DFT results

Within HSE06, a Si dangling bond (backed by two Si and one Ge) with added Cl near the interface of HfO2/SiO2 on Si0.75Ge0.25(001) strained to Si (0.5 Å from interface 1 into the Si$_{0.75}$Ge$_{0.25}$, whose upper (001) face abuts SiO$_{2}$) (remark: one site in one model; shallow levels aren't counted; a lower structure may be missing) is found to have a lowest-energy charge state over the entire Si$_{0.75}$Ge$_{0.25}$ bandgap of 0.00 e. Within r²SCAN, a Si dangling bond (backed by two Si and one Ge) with added F near the interface of SiO2 on Si0.75Ge0.25(110) strained to Si (within Si$_{0.75}$Ge$_{0.25}$, 0.9 Å from interface no. 2) (remark: one site in one model; shallow levels aren't counted; a lower structure may be missing) is found to have a lowest-energy charge state over the entire Si$_{0.75}$Ge$_{0.25}$ bandgap of 0.00 e.